1. amorphous In-Zn oxide (In:Zn = 1:2), Zn atom (bonded to 4 O; 3.07 Å from the defect) at interstitial H (charge -1; as a hydroxyl; nearest metals Zn at 2.2 Å, In at 2.5 Å, Zn at 2.5 Å, Zn at 2.6 Å and Zn at 2.7 Å): r²SCAN (remark: not checked against measurements; a learned potential made the glass; it may ionize in a larger cell; metals trap two of the electrons, and in HSE06 such forms are almost never as stable as charge +1; includes a lasting rearrangement of the glass; without the cell's charged background, about 0.2 eV higher per unit of positive charge; with the core hole its sign may differ) Zn 1s binding energy shift without final-state effects, relative to the Zn average in the defect-free film 0.06 eV, Zn 1s binding energy shift without final-state effects, relative to the same atom in the absence of the defect -0.10 eV
2. amorphous indium zinc oxide with an atomic In:Zn ratio of 1:5, Zn atom (bonded to 4 O; 3.11 Å from the defect) at an O vacancy with one H 2.7 Å away (charge -1; as H on metal; the missing O was bonded to 4 Zn; the metals nearest to the vacant site are Zn at 1.6 Å, Zn at 1.7 Å, Zn at 1.7 Å, Zn at 2.8 Å and Zn at 3.1 Å): r²SCAN (remark: not checked against measurements; a learned potential made the glass; metals trap two of the electrons, and in HSE06 such forms are almost never as stable as charge +1; without the cell's charged background, about 0.2 eV higher per unit of positive charge; with the core hole its sign may differ) Zn 1s binding energy shift without final-state effects, relative to the Zn average in the defect-free film -0.11 eV, Zn 1s binding energy shift without final-state effects, relative to the same atom in the absence of the defect 0.07 eV
3. amorphous InGaZnO4, Zn atom (bonded to 4 O; 3.80 Å from the defect) at an O vacancy holding one H (charge -1; as H on metal; the missing O was bonded to 3 In; nearest metals In at 1.7 Å, In at 1.8 Å, In at 2.2 Å, Zn at 3.1 Å and In at 3.2 Å): r²SCAN (remark: not checked against measurements; a learned potential made the glass; it may ionize in a larger cell; metals trap two of the electrons, and in HSE06 such forms are almost never as stable as charge +1; without the cell's charged background, about 0.2 eV higher per unit of positive charge; with the core hole its sign may differ) Zn 1s binding energy shift without final-state effects, relative to the Zn average in the defect-free film 0.26 eV, Zn 1s binding energy shift without final-state effects, relative to the same atom in the absence of the defect -0.23 eV
4. amorphous gallium zinc oxide with an atomic Ga:Zn ratio of 1:5, Zn atom (bonded to 4 O; 2.44 Å from the defect) (the lower in shift of 2 such) at interstitial H (charge +1; as a hydroxyl; nearest metals Zn at 2.4 Å, Zn at 2.4 Å, Zn at 2.5 Å, Zn at 2.6 Å and Zn at 2.8 Å): r²SCAN (remark: not checked against measurements; a learned potential made the glass; includes a lasting rearrangement of the glass; without the cell's charged background, about 0.2 eV higher per unit of positive charge; with the core hole its sign may differ) Zn 1s binding energy shift without final-state effects, relative to the Zn average in the defect-free film -0.19 eV, Zn 1s binding energy shift without final-state effects, relative to the same atom in the absence of the defect -0.23 eV
5. amorphous In-Zn oxide (In:Zn = 1:3), Zn atom (bonded to 5 O; to 4 O without the defect; 3.35 Å from the defect) at interstitial H (charge +1; as a hydroxyl; nearest metals Zn at 2.4 Å, Zn at 2.5 Å, Zn at 2.7 Å, In at 2.8 Å and Zn at 3.0 Å): r²SCAN (remark: not checked against measurements; a learned potential made the glass; without the cell's charged background, about 0.2 eV higher per unit of positive charge; with the core hole its sign may differ) Zn 1s binding energy shift without final-state effects, relative to the Zn average in the defect-free film -0.17 eV, Zn 1s binding energy shift without final-state effects, relative to the same atom in the absence of the defect 0.03 eV
6. amorphous gallium zinc oxide with an atomic Ga:Zn ratio of 1:2, Zn atom (bonded to 4 O; 2.95 Å from the defect) at interstitial H (charge -1; as a hydroxyl; nearest metals Zn at 2.4 Å, Zn at 2.4 Å, Zn at 2.4 Å, Zn at 2.7 Å and Ga at 2.9 Å): r²SCAN (remark: not checked against measurements; a learned potential made the glass; it may ionize in a larger cell; metals trap two of the electrons, and in HSE06 such forms are almost never as stable as charge +1; includes a lasting rearrangement of the glass; without the cell's charged background, about 0.2 eV higher per unit of positive charge; with the core hole its sign may differ) Zn 1s binding energy shift without final-state effects, relative to the Zn average in the defect-free film -0.49 eV, Zn 1s binding energy shift without final-state effects, relative to the same atom in the absence of the defect 0.04 eV
7. a-InGaZnO (In:Ga:Zn = 2:1:3), Zn atom (bonded to 4 O and 1 H; to 4 O without the defect; 1.97 Å from the defect) at an O vacancy with one H 2.2 Å away (charge -1; as H on metal; the missing O was bonded to 1 Ga and 2 Zn; the metals nearest to the vacant site are In at 1.6 Å, In at 1.8 Å, Ga at 2.5 Å, Zn at 2.6 Å and Zn at 3.2 Å): r²SCAN (remark: not checked against measurements; a learned potential made the glass; the structure isn't a minimum in HSE06; metals trap two of the electrons, and in HSE06 such forms are almost never as stable as charge +1; includes a lasting rearrangement of the glass; without the cell's charged background, about 0.2 eV higher per unit of positive charge; with the core hole its sign may differ) Zn 1s binding energy shift without final-state effects, relative to the Zn average in the defect-free film 0.27 eV, Zn 1s binding energy shift without final-state effects, relative to the same atom in the absence of the defect 0.47 eV
8. a-InGaZnO (In:Ga:Zn = 5:1:6), Zn atom (bonded to 4 O; 3.78 Å from the defect) at an O vacancy (charge +2; the missing O was bonded to 4 Zn; nearest metals Zn at 2.0 Å, Zn at 2.1 Å, Zn at 2.1 Å, Zn at 2.3 Å and Ga at 3.3 Å): r²SCAN (remark: not checked against measurements; a learned potential made the glass; without the cell's charged background, about 0.2 eV higher per unit of positive charge; with the core hole its sign may differ) Zn 1s binding energy shift without final-state effects, relative to the Zn average in the defect-free film 0.06 eV, Zn 1s binding energy shift without final-state effects, relative to the same atom in the absence of the defect -0.14 eV
9. amorphous In-Ga-Zn oxide (In:Ga:Zn = 2:1:2), Zn atom (bonded to 4 O; 3.04 Å from the defect) at interstitial H (charge -1; as H on metal; nearest metals Zn at 1.6 Å, Ga at 2.9 Å, In at 3.0 Å, Zn at 3.0 Å and In at 3.5 Å): r²SCAN (remark: not checked against measurements; a learned potential made the glass; usually not the lowest form at this charge; without the cell's charged background, about 0.2 eV higher per unit of positive charge; with the core hole its sign may differ) Zn 1s binding energy shift without final-state effects, relative to the Zn average in the defect-free film 0.08 eV, Zn 1s binding energy shift without final-state effects, relative to the same atom in the absence of the defect 0.01 eV
10. amorphous Ga-Zn oxide (Ga:Zn = 2:1), Zn atom (bonded to 4 O; to 5 O without the defect; 3.93 Å from the defect) at an O vacancy holding one H (charge -1; as H on metal; the missing O was bonded to 3 Ga; nearest metals Ga at 1.2 Å, Ga at 1.8 Å, Ga at 2.8 Å, Ga at 2.9 Å and Zn at 3.5 Å): r²SCAN (remark: not checked against measurements; a learned potential made the glass; metals trap two of the electrons; without the cell's charged background, about 0.2 eV higher per unit of positive charge; with the core hole its sign may differ) Zn 1s binding energy shift without final-state effects, relative to the Zn average in the defect-free film 0.13 eV, Zn 1s binding energy shift without final-state effects, relative to the same atom in the absence of the defect 0.29 eV
11. a-InGaZnO (In:Ga:Zn = 1:3:6), Zn atom (bonded to 4 O; 3.47 Å from the defect) (the higher in shift of 2 such) at an O vacancy holding one H (charge -1; as H on metal; the missing O was bonded to 1 Ga and 3 Zn; nearest metals Zn at 1.5 Å, Ga at 1.7 Å, Zn at 2.0 Å, Zn at 2.3 Å and Ga at 3.5 Å): r²SCAN (remark: not checked against measurements; a learned potential made the glass; metals trap two of the electrons, and in HSE06 such forms are almost never as stable as charge +1; without the cell's charged background, about 0.2 eV higher per unit of positive charge; with the core hole its sign may differ) Zn 1s binding energy shift without final-state effects, relative to the Zn average in the defect-free film 0.11 eV, Zn 1s binding energy shift without final-state effects, relative to the same atom in the absence of the defect -0.14 eV